DFT-r2SCAN predicts that ReTaSi [Pnma, #62] has a magnetic moment per atom of 0.00 μB per atom.
DFT-r2SCAN predicts that the (010) surface of CaRuO3 [Pnma] has a specific surface energy of 1.41 J m-2.